InGaZnO₄:F (R3m) at a doping concentration of 4.9×10²⁰ cm⁻³ (1% of O replaced), crystal with Ga and Zn in separate layers, periodic array of neutral dopants, site beside 1 Ga and 3 Zn, at the undoped r2SCAN lattice, site symmetry 3m, no spin-orbit coupling / r2SCAN (remark: not checked against measurements; another form is close in energy, and other methods may prefer it) / folding-corrected band slope dE/dk at the Fermi surface relative to the undoped band's: 1 / Fermi-surface spectral weight of the unfolded band: 99 % / F-derived fraction of the band at the Fermi level E_F: 0.3 % / contribution of the replaced host atom to the band at the Fermi surface before doping: 0.5 %
bare Pt(111), O atom (in C5MoO5; bonded to C; O-C 1.13 Å) of reacted Mo(CO)6 (split into C5MoO5 (on Pt) and CO (on Pt)), coverage 0.94 per nm² / r2SCAN ΔSCF on r2SCAN+rVV10 geometries (remark: not checked against measurements; other products may be lower; a charge-transfer final state, so the main line may lie higher) / O 1s XPS chemical shift (work function of the adsorbate-free surface added) from O bound to C in gas-phase molybdenum hexacarbonyl: -1.37 eV / final-state (screening) part of the O 1s shift (relative to O bonded to C in gaseous hexacarbonylmolybdenum, after adding the adsorbate-free surface's work function): -2.33 eV
TiN(100), initially bare, with N swapped for 2 O at 5.6 nm⁻², recoil ejection of TiO from the surface, kick along the outward normal to the group TiO as a whole with ligands that it shared with its neighbours, which has 3 Ti-N, 2 Ti-O and 1 O-Ti bonds to the surface and whose Ti lies 1.77 Å below the highest atom, 0.71 nm² cell at 0 K, one trajectory after a recoil of 13.95 eV / r2SCAN molecular dynamics / change in potential energy ΔU at t = 8.33 fs: 1.28 eV / change in potential energy ΔU at t = 17.35 fs: 3.44 eV / change in potential energy ΔU at t = 27.28 fs: 5.19 eV / change in potential energy ΔU at t = 38.16 fs: 6.13 eV / change in potential energy ΔU at t = 49.65 fs: 6.35 eV / change in potential energy ΔU at t = 62.89 fs: 6.86 eV
interstitial O near the interface of SiO2 on the polar faces of GaN, 0.2 Å into the GaN from interface 1, the Ga face, (0001), of GaN against SiO2, bonded to 2 Ga + 1 N at charge +2, bonded to 3 Ga at charge -2 / r2SCAN (remark: one site in one model; a metastable level in HSE06; the same calculation in HSE06 missed its lab check) / thermodynamic charge transition level ε(0/-1) referenced to the GaN valence band maximum: 1.60 eV / thermodynamic charge transition level ε(-1/-2) referenced to the GaN valence band maximum: 1.53 eV
(001)-oriented polar orthorhombic Hf₀.₅Zr₀.₅O₂ (space group Pca2_1) between short-circuited (110)-oriented molybdenum electrodes, 8 cation planes thick, ordered alloy, bcc Mo strained to fit the film, abrupt single-domain model, polarization counted from cubic fluorite, with W in place of the metal of the electrode's first plane at its top interface, polarized away from the top interface / r2SCAN+rVV10 (remark: not checked against measurements) / P_z(mid-film structure) − P_z(cubic fluorite) at zero field: 55.3 μC/cm2 / displacement field D in the middle of the film: 55.5 μC/cm2 / through-thickness strain in the middle of the film relative to bulk strained to the same in-plane lattice: -0.1 % / avg. out-of-plane polar cation–anion offset (bulk): 0.29 Å
O vacancy plus added NH near the interface between amorphous SiO₂ and the amorphous InGaZnO₄ beneath it, 0.3 Å into the amorphous SiO2 from interface 1 / HSE06 (remark: one site in one model) / net spin polarization N↑ − N↓ in charge state 0: 0.00 Bohr magnetons
amorphous indium zinc oxide with an atomic In:Zn ratio of 5:1, In atom (bonded to 6 O at 2.11 to 2.28 Å), defect-free, quenched sample 6 / LAK on r2SCAN geometries (remark: such values missed their lab check, which had only other elements; a learned potential made the glass) / ¹¹⁵In quadrupole coupling C_Q (eQV_zz/h): 177 MHz
CH₃OH* dissociation into CH₃* and OH* on Cl-precovered Mo(321) (7.2 Cl/nm²), 1.11 nm² cell / harmonic transition-state theory on RPBE//rev-vdW-DF2 / log10 of the forward rate coefficient in s⁻¹ at 200 °C: 4.9 / log10 of the forward rate coefficient in s⁻¹ at 300 °C: 6.5 / log10 of the forward rate coefficient in s⁻¹ at 400 °C: 7.7 / log10 of the reverse rate coefficient in s⁻¹ per surface site at 300 °C, for unit coverages of the reacting species: -5.0
GaSb (space group F4̄3m), oxygen on the antimony sublattice at the Ga-core 30° Shockley partial dislocation, Burgers vector 1/6⟨112⟩, line along ⟨110⟩, glide plane (111), core structure: glide set, with its core atoms paired along the line, one defect per 17.3 Å of line / r2SCAN / nearest-neighbor distance of O at the dislocation core, charge state +1: 1.94 Å / q_Löwdin(O) at the dislocation core, defect charge q = +1: -0.68 e / separation between the most favourable binding site and the centre of the dislocation core in charge state +1: 3.1 Å / ΔV/V (Voronoi) of its most favorable site in the clean core (q = +1): 0.5 %
amorphous In-Zn oxide (In:Zn = 1:5), O atom (bonded to 1 In and 3 Zn; 3.23 Å from the defect) at an O vacancy (charge 0; the missing O was bonded to 4 Zn; nearest metals Zn at 1.6 Å, Zn at 1.8 Å, Zn at 1.8 Å, Zn at 2.2 Å and Zn at 2.7 Å) / LAK on r2SCAN geometries (remark: such values missed their lab check; a learned potential made the glass; it may ionize in a larger cell; the sign means little, as η is near 1) / C_Q (e²qQ/h) of ¹⁷O: -2.44 MHz
gas-phase reaction Sc(Me-amd)3 → Sc(CH3NC(CH3)NCH2)(Me-amd) + HMe-amd, HMe-amd: N,N'-dimethylacetamidine, Me-amd: N,N'-dimethylacetamidinate / PBE0-D3(BJ) (remark: not checked against measurements) / reaction entropy at 298 K and 1 bar: 164 J/(mol K)
gaseous Zr(CH2SiMe3)Cl3, name: trichloro(trimethylsilylmethyl)zirconium / G0W0@ωB97X-D3(BJ)//ωB97X-D3(BJ) (remark: not checked against measurements) / binding energy of the occupied level numbered 13 from the HOMO, degenerate sets counted once: 15.8 eV / binding energy of the occupied level numbered 14 from the HOMO, degenerate sets counted once: 21.4 eV / binding energy of the occupied level numbered 15 from the HOMO, degenerate sets counted once: 22.2 eV / binding energy of the occupied level numbered 16 from the HOMO, degenerate sets counted once: 23.2 eV / binding energy of the occupied level numbered 17 from the HOMO, degenerate sets counted once: 24.4 eV / binding energy of the occupied level numbered 18 from the HOMO, degenerate sets counted once: 38.2 eV
CdTe (space group F4̄3m), in tension along [100], other stresses relaxed / r2SCAN (remark: past the first instability in r2SCAN) / minimum acoustic wave modulus ρv_min² (30% strain in tension): -0.3 GPa
Cu (space group Fm-3m), cleavage through a sheet of Al on Cu sites in the (111) plane, 9.04 Al per nm² or 1 per 2 primitive cells of the plane, neutral cell, cut between atomic planes 2.06 Å apart / PBEsol on rescaled r2SCAN geometries (remark: the same calculation in r2SCAN missed its lab check) / relaxed ΔW_sep per Al atom (bulk-to-surface E_seg, negative if embrittling): -0.28 eV / relative shift of the relaxed separation work from the pure-crystal value: -12.5 %
bare CoSi2(111), ending in a Si-Co-Si trilayer, ordered monolayer of the thiol C6H6S (R-SH → RS* + ½ H2, R = phenyl), 4.1 molecules per nm², 2 per cell / rev-vdW-DF2 (remark: this kind of calculation missed its lab check; such changes were mostly too negative) / work function change upon coating: -1.75 eV
gaseous SnH3(NHtBu), name: (tert-butylamido)trihydridotin / binary-encounter-Bethe (BEB) theory on Hartree-Fock orbitals with an ωB97M-V threshold (remark: this method missed its lab check) / peak electron-impact total ionization cross section (TICS): 17.8 Å²
H₂_ads → 2 H_ads on Ir(211) (preadsorbed Cp, 2.2 nm⁻²), 1.82 nm² cell / r2SCAN+rVV10//rev-vdW-DF2 (remark: the same calculation in rev-vdW-DF2 missed its lab check on clean surfaces' barriers; any barrier to entering the layer is left out; the saddle is mainly another motion than the bond's breaking) / E_TS relative to the gas-phase reactant: -0.07 eV
CCHCHC adsorbate on Rh(100) / RPBE//rev-vdW-DF2 (remark: the same calculation in rev-vdW-DF2 missed its lab check) / formation energy relative to CH₄(g) and H₂(g): 4.95 eV
amorphous In-Ga oxide (In:Ga = 1:5), O atom (bonded to 1 In and 2 Ga; to 3 Ga without the defect; 3.14 Å from the defect) at an O vacancy holding one H (charge +1; as H on metal; the missing O was bonded to 1 In and 2 Ga; nearest metals Ga at 1.8 Å, In at 2.3 Å, Ga at 3.0 Å, Ga at 3.6 Å and Ga at 3.7 Å) / r2SCAN (remark: such values missed their lab check; a learned potential made the glass; includes a lasting rearrangement of the glass; the sign means little, as η is near 1) / C_Q (e²qQ/h) of ¹⁷O: 4.48 MHz / EFG tensor asymmetry: 0.91
dimer-reconstructed Si₀.₅Ge₀.₅(100) bearing OH on Si and H on Ge in all dimers, in an alternating left-right pattern along the row, N atom (in C6H18N3Ti; bonded to 2 C and Ti; one of 3 alike) of the adsorbed product of the step O-H* + Ti(NMe2)4 → O-Ti(NMe2)3* + HNMe2, coverage 0.82 per nm² / r2SCAN ΔSCF on r2SCAN+rVV10 geometries (remark: not checked against measurements; one random arrangement of the alloy; the product may have lower forms) / N 1s CLS vs. N bonded to 2 C and Ti in gaseous tetrakis(dimethylamido)titanium(IV): -0.48 eV / initial-state part of the N 1s shift (relative to N bonded to 2 C and Ti in gaseous Ti(NMe2)4): 0.53 eV / final-state (screening) part of the N 1s shift (relative to N bonded to 2 C and Ti in gaseous Ti(NMe2)4): -1.01 eV
AlEt3 adsorbed on GaN(0001), with OH on three in four of the top Ga atoms and H2O on the rest, coverage 0.95 per nm², intact / rev-vdW-DF2//r2SCAN+rVV10 (remark: not checked against measurements; the slab has an unscreened polarization field; counts from the monomer, though the vapour can be largely dimers; the surface is metastable, as it has a lower form; at best metastable, as a reacted form is lower in r2SCAN+rVV10) / adsorption energy, negative when adsorption is favourable: -1.02 eV
Ti₂AlC (space group P6₃/mmc), Au_{C} / r2SCAN (remark: not checked against measurements) / heat of solution of gold (references: bulk Au, diamond-phase carbon): 6.46 eV
ligand-exchange pathway from Ta(CH₃)₂Br₃ + Al(CH₃)₃ to Ta(CH₃)₃Br₂ + Al(CH₃)₂Br in the gas phase / PW6B95-D3(BJ) on a saddle from the learned potential OrbMol-v2 (remark: not checked against measurements; DFT didn't confirm this saddle) / TS electronic energy relative to the isolated reactants (singlet surface, step 2 of 2): -50.8 kJ/mol
ordered Ga₀.₂₅Al₀.₇₅P (space group P4̄3m), Li_{Ga}, an ordered alloy / HSE06 / minimum stable charge q_min: -2 e
amorphous phase of In-Ga-Zn-O with 10:1:1 cation stoichiometry, In atom (bonded to 5 O at 2.09 to 2.24 Å), defect-free, quenched sample 6 / r2SCAN with semicore states (remark: such values missed their lab check, which had only other elements; a learned potential made the glass) / ¹¹⁵In quadrupole coupling C_Q (eQV_zz/h): 356 MHz
interstitial oxygen near the 4H-SiC(0001)/Al₂O₃ interface, 0.4 Å into the amorphous Al2O3 from interface 2, the C face, (000-1), of 4H-SiC against Al2O3, bonded to 3 Si at charge +2, bonded to 2 Al + 1 C at charge -2 / TASK (remark: one site in one model; includes a wider rearrangement of the stack; the defect moves or rebonds away from this site; its depth differs with its charge; the same calculation in HSE06 missed its lab check) / +2/-2 trap level above the valence band edge of 4H-SiC: 0.73 eV
solid Cr(C9H21OSi)4 (C9H21OSi has SMILES CC(C)(C)[Si](C)([O-])C(C)(C)C), molecular crystal, space group C2/c, 2 formula units per primitive cell, an ordered model of a disordered crystal / rev-vdW-DF2 / density: 1.117 g/cm³ / unique-axis cell parameter: 10.826 Å
thermal ALD of CuAl on Al/Cu-terminated η2-CuAl(001) (axes b < c < a) from [Cu(Me-amd)]2, then Al(CH3CH(CH2)CH3)3, doses: 10 Pa for 2 s then 100 Pa for 10 s, with 5 s purges, Me-amd: N,N'-dimethylacetamidinate / a mean-field microkinetic model on optB88-vdW//rev-vdW-DF2 (worse than guessing on published processes) (remark: this model missed its lab check; growth from the precursor alone may be false; the precursor already loosens a ligand as it lands; the model has no sink for the precursor's carbon, so any that stays limits growth; the cycles deposit an excess of the co-reactant's metal, off the film's composition, with solid C favoured; the co-reactant alone keeps depositing its own metal; not yet steady) / net GPC (Al, 300 °C): 2300 atoms/nm² / net GPC (Cu, 300 °C): 2.3 atoms/nm²
BN (space group F4̄3m), vanadium dopant on a B site, charge +1, spin 1/2, about D2d symmetry, nucleus: V with 4 N at 1.79 Å, part of the defect and with the most spin / DD-PBE0 on HSE06 geometries (remark: not checked against measurements) / ⁵¹V quadrupolar coupling constant: -7.71 MHz
near-interface trivalent silicon (two Si back bonds, one O back bond), Al₂O₃/SiO₂ bilayer on Si(001), 0.5 Å into the Si from interface 1, the upper (001) face of Si against SiO2, total charge 0, reaction: Si• + H2 → Si-H + H / r2SCAN+rVV10 (remark: one path at one site in one model; the released atom ends up bonded, not free; the same calculation in HSE06 missed its lab check) / energy of the initial state with respect to the neutral dangling bond plus free H₂: 0.09 eV / TS energy referenced to the separated reactants, neutral dangling bond and gas-phase H₂: 0.92 eV / formation energy of the final state from the neutral dangling bond and gas-phase H₂: 0.17 eV
aqueous [Fe(C₃H₂O₄)₂(H₂O)₂]²⁻ ion, octahedral, quintet, ligand bound by 4 carboxyl O; ligand, in any protonation state: malonate / B3LYP-D4/C-PCM with no outer waters / highest ν_harm: 3836 cm-1
a-InGaZnO₄ (6.9 OH/nm²), reaction O-H* + O-TiCl3* → (O)2TiCl2* + HCl (later ligand exchange; following O-H* + TiCl4 → O-TiCl3* + HCl; the grafted Ti is bonded to one O and one OH of the surface), 1.16 nm² cell / r2SCAN+rVV10 (remark: this method missed its lab check on barriers; one patch of a glass that a learned potential made) / activation energy E_a: 0.74 eV / backward activation energy from the adsorbed product complex: 0.23 eV / overall kinetic barrier (largest E_later − E_earlier over all pairs of states, counting desorption): 0.91 eV